Within r²SCAN, Sr₂MgCl₆ (space group C2/m) is found to have an E_onset (α = 10 μm⁻¹) of 6.462 eV, a reflectance R at λ = 589 nm of 8.107 %, a refractive index at 589 nm of 1.796, a k (589 nm) of 0.000, a refractive index at 193 nm of 2.301 and a k (193 nm) of 0.137.

KAgC₂N₂ (space group R3̄m) was studied in r²SCAN, where its E_onset (α = 10 μm⁻¹) equals 3.788 eV, its reflectance R at λ = 589 nm equals 6.671 %, its refractive index at 589 nm equals 1.696, its k (589 nm) equals 0.000, its refractive index at 193 nm equals 1.647 and its k (193 nm) equals 0.380. As measured, KAgC2N2 (P-31c) has a refractive index of 1.63 (at 589 nm, along c, 298 K).

Within r²SCAN, BaZn₂As₂ (space group P3̄m1) is found to have an E_onset (α = 10 μm⁻¹) of 1.724 eV, a reflectance R at λ = 589 nm of 40.66 %, a refractive index at 589 nm of 4.052, a refractive index at 193 nm of 1.216 and a k (193 nm) of 2.354.

RbAs4N3O6 (space group P6/mmm) was studied in r²SCAN+D3(BJ), where its E_onset (α = 10 μm⁻¹) equals 4.222 eV, its reflectance R at λ = 589 nm equals 11.21 %, its refractive index at 589 nm equals 2.007, its k (589 nm) equals 0.000, its refractive index at 193 nm equals 2.145 and its k (193 nm) equals 0.774.

Ca₃ZnO₄ (space group Amm2) was studied in GW (G0W0 from r²SCAN), where its E_onset (α = 10 μm⁻¹) equals 5.045 eV, its reflectance R at λ = 589 nm equals 7.534 %, its refractive index at 589 nm equals 1.757, its k (589 nm) equals 0.000, its refractive index at 193 nm equals 1.940 and its k (193 nm) equals 0.237.

Within LDA, Sn3HfS3Se5 (space group P3m1) (+2% biaxial strain in the (0001) plane) is found to have an E_onset (α = 10 μm⁻¹) of 1.541 eV, a reflectance R at λ = 589 nm of 41.33 %, a refractive index at 589 nm of 4.058, a k (589 nm) of 1.444, a refractive index at 193 nm of 1.469 and a k (193 nm) of 2.450.

Ga4AlP5 (space group I-4m2) (at 1.5 GPa) was studied in TASK, where its E_onset (α = 10 μm⁻¹) equals 3.772 eV, its reflectance R at λ = 589 nm equals 24.43 %, its refractive index at 589 nm equals 2.955, its k (589 nm) equals 0.000 and its k (193 nm) equals 2.906.

K5H4Cl (space group R-3m) was studied in PBEsol, where its E_onset (α = 10 μm⁻¹) equals 3.542 eV, its reflectance R at λ = 589 nm equals 7.902 %, its refractive index at 589 nm equals 1.782, its k (589 nm) equals 0.000, its refractive index at 193 nm equals 1.310 and its k (193 nm) equals 0.371.